DFT results

monoclinic O8 W3 [No. 13], Mo<sub>W</sub> defect (site 1 of 2), 1 out of 12
functional: r²SCAN+D3(BJ)-ATM
remark: doubtful: the cells may be in different spin or electronic states, so their differences needn't come from the stated change
substitution energy E<sub>sub</sub>: -0.99 eV